DFT results

Au4CaSi2 (Cmmm) was studied in r2SCAN, where its DOS at EF equals 0.37 per eV per atom.
Tc4LuGe2 (Cmmm) was studied in r2SCAN, where its partial DOS of Lu 5d states at EF per eV and Lu atom equals 0.43, its partial DOS of Lu 4f states at EF per eV and Lu atom equals 0.003, its partial DOS of Tc 4d states at EF per eV and Tc atom equals 0.90, its partial DOS of Ge 4s states at EF per eV and Ge atom equals 0.025 and its partial DOS of Ge 4p states at EF per eV and Ge atom equals 0.32.
Within r2SCAN, Rh9TaSc2 (P4/mmm) is found to have an unscreened free-electron (Drude) plasma energy of 5.21 eV, a minimum unscreened plasma energy over polarizations of 5.03 eV, a lowest bulk plasmon energy of 9.80 eV, a plasmonic figure of merit −ε′/ε″ at 633 nm of 0.49, a solar absorptance αs (opaque) of 33 % and a fraction of daylight transmitted by a 10-nm-thick film of 19 %.
PtRh6Fe2 (C2/m) was studied in r2SCAN, where its partial DOS of Fe 3d states at EF per eV and Fe atom equals 0.49, its partial DOS of Rh 4d states at EF per eV and Rh atom equals 1.01 and its partial DOS of Pt 5d states at EF per eV and Pt atom equals 0.68.
Cu2Pt2P (Ccc2) was studied in r2SCAN, where its DOS at EF equals 0.33 per eV per atom.
LaBS3 (P21/m) was studied in r2SCAN, where its electron band mass equals 1.10 m_0.
Within r2SCAN shifted to the HSE06 gap, In2S3 (I41/amd) is found to have a refractive index perpendicular to the c axis at 589 nm of 2.69 and a RI at 589 nm (along c) of 2.72. When In2S3 (γ, P-3m1) is measured, the refractive index is 3.06 (300 K, As-doped) and the refractive index is 2.84 (300 K, Sb-doped).
Within r2SCAN, Zr4TiCo (P4/mcc) is found to have a DOS at EF of 0.94 per eV per atom.
Within r2SCAN, PtZr5 (P4/mmm) is found to have a plasma energy ħω_p of 4.46 eV, a vF,rms of 3.87 ×10⁵ m/s, a ρ0 × λ of 10.3 ×10⁻¹⁶ Ω m², a min. plasma freq. of 3.26 eV, a highest plasma frequency ωp in any direction of 4.95 eV and a resistivity–mean free path product along the best axis of 8.41 ×10⁻¹⁶ Ω m².
Within r2SCAN, ZnAu2Y (R-3m) is found to have an absorption cross section per particle volume (C_abs/V) for a small sphere immersed in water, 400 to 700 nm of 31 μm²/μm³ and an absorption cross section per particle volume (C_abs/V) for a small sphere immersed in water, 700 to 1350 nm of 3.9 μm²/μm³.
Sn2GaNaBr6 (R3) was studied in HSE06, where its calculated VBM–CBM gap equals 3.04 eV.
CoV2B2 (P4/mbm) was studied in r2SCAN, where its plasma energy ħω_p equals 3.31 eV, its vF,rms equals 3.31 ×10⁵ m/s, its ρ0 × λ equals 15.8 ×10⁻¹⁶ Ω m², its min. plasma freq. equals 3.09 eV, its highest plasma frequency ωp in any direction equals 3.70 eV and its resistivity–mean free path product along the best axis equals 13.0 ×10⁻¹⁶ Ω m².
ZnMgTe2 (Pmc2_1) was studied in r2SCAN+rVV10 shifted to the HSE06 gap, where its calculated blueshift of the absorption onset from the bandgap equals 0.07 eV, its direct absorption onset at α = 10 μm⁻¹ equals 3.73 eV, its α_dir(589 nm) equals 0.00 per μm and its ideal solar cell efficiency for a 0.5 μm thick absorber with direct absorption only equals 9.2 %.
TmCuPb (P63mc) was studied in r2SCAN, where its CIE 1976 lightness equals 80, its a* equals -1, its b* equals 6 and its CIELAB chroma equals 6.
Within r2SCAN+rVV10, FrBiHgTe3 (Cmcm) is found to have a nearest-neighbour Hg–Te distance of 2.81 Å, a nearest-neighbour Bi–Te distance of 3.14 Å and a nearest-neighbour Fr–Te distance of 3.91 Å.
Sm3Os4Ge13 (Pm-3n) was studied in r2SCAN, where its enthalpy of formation equals -0.33 eV per atom.
K4GeBr6 (P4/mnc) was studied in r2SCAN+rVV10, where its magnitude of CQ(Ge) equals 26.2 MHz and its highest Ge NQR frequency equals 4.37 MHz.
C28H24N2S2 (P-1) was studied in r2SCAN+rVV10, where its electron DOS effective mass equals 6.8 m_0, its effective conduction band density of states (300 K) equals 4.4e+20 cm^-3, its ΔE to next CB equals 1.01 eV, its effective hole mass equals 4.5 m_0, its mdh* equals 3.4 m_0 and its Nv at room temperature equals 1.6e+20 cm^-3.
Sr2CaPd6Pt3 (R-3m) was studied in r2SCAN, where its unscreened free-electron (Drude) plasma energy equals 2.76 eV, its minimum unscreened plasma energy over polarizations equals 2.45 eV, its lowest bulk plasmon energy equals 9.09 eV, its plasmonic figure of merit −ε′/ε″ at 633 nm equals 0.30, its solar absorptance αs (opaque) equals 39 % and its fraction of daylight transmitted by a 10-nm-thick film equals 26 %.
Within r2SCAN+U, Bi2AlCrO6 (R3) is found to have a magnitude of CQ(Cr) of 1.60 MHz and a highest Cr NQR frequency of 0.801 MHz.
Within r2SCAN, LiYbC2O6 (C2/c) is found to have an avg. Bader vol. (Li) of 3.0 Å^3, an avg. Bader vol. (Yb) of 12.1 Å^3, an avg. Bader vol. (C) of 3.0 Å^3 and an avg. Bader vol. (O) of 13.3 Å^3.
Within r2SCAN+rVV10, As2TeSeI2 (Pm) is found to have an avg. Bader vol. (As) of 19.3 Å^3, an avg. Bader vol. (Te) of 36.9 Å^3, an avg. Bader vol. (Se) of 32.1 Å^3 and an avg. Bader vol. (I) of 40.9 Å^3.
Within r2SCAN, InBa2O4 (I4/mmm) is found to have a wavelength of the reflectance dip of 430 nm and a reflectance at the dip minimum of 4 %.
MgRb2H4 (Pnma) was studied in r2SCAN, where its avg. Bader charge (Rb) equals 0.81 e, its avg. Bader charge (Mg) equals 1.60 e and its avg. Bader charge (H) equals -0.80 e.